Simulation summary

PBEsol on rescaled r2SCAN geometries run on IrO2 (#136), V_O–C complex, C next to 3 Ir and 1 O, including the vacancy's formation, C taken from diamond, removed O referred to the pure element (remark: not checked against measurements) finished: E_sol (no ZPE) = 2.97 eV